First-principles data

Task: estimate the r²SCAN result for rhombohedral Fe₇Th₂.
Answer: maximum local moment m_max 2.72 μ_B, magnetization 1.26 T and E(lowest non-FM order) − E(FM) 71 meV per magnetic atom
When Fe7Th2 (Ce2Ni7 type, P63/mmc) is measured, the saturation moment per atom is 1.07 μB (0 K).

Task: estimate the r2SCAN with spin-orbit coupling, by independent particles and with the shift to HSE06's gap, at long wavelengths result for tetragonal Al₂SiTe (space group #122) (gap: HSE06, wavelength: 1550, thickness: 500).
Answer: index of refraction n(λ → ∞) at the independent-particle level with spin-orbit effects 3.07 and static birefringence Δn (IPA, with SOC) 0.021

Q: What does GGA-PBEsol give for the (10-12) surface of TiVGaN (space group P63mc)?
A: The surface energy is 2.21 J m-2.

Task: estimate the r2SCAN, intrinsic part, bands filled at 300 K result for monoclinic Au₂Pd₅ (space group #15) (remark: without its moments).
Answer: r²SCAN intrinsic SHC for a spin current polarized along its flow direction 415 ħ/e S/cm and spin Hall conductivity (r2SCAN) 893 ħ/e S/cm

Task: estimate the Boltzmann equation in r2SCAN+rVV10 result for hexagonal Al₄SiC₄ (space group #186).
Answer: r2SCAN BTE coherent share of κ_lat at room temperature 1.09 %, r2SCAN Boltzmann-transport lattice thermal conductivity anisotropy (highest/lowest direction) at room temperature 1.62, lowest directional κ_L at room temperature (r2SCAN, phonon BTE) 20.79 W/m·K, average frequency-normalised phonon linewidth at room temperature (Boltzmann transport, r2SCAN) 0.87 % and directionally averaged lattice thermal conductivity κ_L at room temperature from the r2SCAN phonon BTE 29.33 W/m·K

Q: What does r²SCAN give for monoclinic Ta₂₅Ba₄O₄₀ (space group #10)?
A: The density is 10.61 g/cm3, the E_hull (compound itself excluded from the hull) is 28 meV/atom, the cohesive energy of the solid is 7.37 eV/atom and the DOS at E_F is 0.15 per eV per atom.

Task: estimate the r2SCAN with spin-orbit coupling result for monoclinic Nb₂ZnSbTe₃ (space group #6).
Answer: Fermi-surface-averaged spin splitting in r²SCAN 47 meV

Task: estimate the r²SCAN result for chalcopyrite SnZnAs₂.
Answer: density 5.48 g/cm3, E_hull (compound itself excluded from the hull) -93 meV/atom and cohesive energy of the solid 2.88 eV/atom
When SnZnAs2 (I-42d) is measured, the density is 5.53 g/cm³ (chalcopyrite, pycnometric).

Task: estimate the r²SCAN result for a (1 0 3)-oriented tetragonal GaIr₂SrSi surface (space group #129).
Answer: surface energy 1.35 J m-2

Task: estimate the r2SCAN+rVV10 result for monoclinic Cs₂GeS₃ (space group #12).
Answer: formation enthalpy -1.16 eV/atom

Task: estimate the r²SCAN result for a (1 0 2)-oriented tetragonal InBaGeF surface (space group #129).
Answer: workfunction 3.16 eV

Q: What does r²SCAN give for a (2 0 1)-oriented tetragonal AlZr₄Ge surface (space group #97)?
A: The workfunction is 3.61 eV.

Task: estimate the r²SCAN result for cubic IrOsSc₂ (space group #225).
Answer: K_0 179 GPa

Q: What does r²SCAN give for tetragonal BiBa₂O₄ (space group #139)?
A: The density is 7.08 g/cm3, the E_hull (compound itself excluded from the hull) is 8 meV/atom, the cohesive energy of the solid is 4.76 eV/atom and the DOS at E_F is 0.11 per eV per atom.

Q: What does r²SCAN give for tetragonal Al₂CuSe₄ (space group #121)?
A: The r2SCAN electron-phonon resistivity at room temperature in the lowest-resistivity direction is 41.53 μΩ-cm, the maximum-to-minimum directional resistivity ratio from the r²SCAN functional is 3.71, the electrical resistivity due to phonon scattering at 77 K, calculated with Ziman's formula and the r2SCAN functional is 10.58 μΩ-cm, the phonon-limited (1/ρ)(dρ/dT) at room temperature from r2SCAN is 0.358 % per K, the r2SCAN Drude scattering time τ at room temperature is 13.7 fs and the ħω_p (r²SCAN) is 2.55 eV.

Q: What does r²SCAN give for LaB6 (space group Pm-3m)?
A: The density is 4.73 g/cm3, the E_hull (compound itself excluded from the hull) is -183 meV/atom, the cohesive energy of the solid is 6.48 eV/atom and the DOS at E_F is 0.11 per eV per atom.
As measured, it has a density of 4.73 g/cm³ and a cohesive energy of 6.249 eV per atom (atomisation enthalpy at 298 K, laser-induced fluorescence).